Formula	System	Theory	Remark	ΔE_diss(0 K) [eV]
gas-phase dissociation MgCp(iPr)⁻ → Mg(iPr)⁻ + Cp	-	ωB97M-V//ωB97X-D3(BJ)	not checked against measurements; the ion is at best metastable	2.58
gas-phase dissociation NbF4(OtBu)⁻ → NbF3(OtBu) + F⁻	-	ωB97M-V//ωB97X-D3(BJ)	not checked against measurements	3.54
gas-phase dissociation Co(CO)(NO)(thf)⁺ → Co(NO)(thf) + CO⁺	thf: tetrahydrofuran	ωB97M-V//ωB97X-D3(BJ)	not checked against measurements; spin-contaminated	9.14
the gas-phase dissociation SeMe(OSiMe3)⁻ → SeMe⁻ + OSiMe3	-	ωB97M-V//ωB97X-D3(BJ)	not checked against measurements	1.83
gas-phase dissociation Pt(CO)3(NMe3)⁻ (in loosely held pieces) → Pt(CO)3⁻ + NMe3	-	ωB97M-V//ωB97X-D3(BJ)	not checked against measurements	0.21
the gas-phase dissociation Co(MeCp)(C4H6)⁺ → Co(MeCp) + 1,3-C4H6⁺	ligand: butadiene	ωB97M-V//ωB97X-D3(BJ)	not checked against measurements; the double hybrid and the other functionals disagree	4.74
the gas-phase dissociation Co(vtms)(CO)2(NO)⁺ → Co(CO)2(NO)⁺ + SiMe3(vinyl)	vtms: vinyltrimethylsilane	ωB97M-V//ωB97X-D3(BJ)	not checked against measurements; far from the other functionals; spin-contaminated	1.47
gas-phase dissociation Sn(hmds)(OH)⁻ → Sn(OH) + hmds⁻	hmds: bis(trimethylsilyl)amido	ωB97M-V//ωB97X-D3(BJ)	not checked against measurements	1.80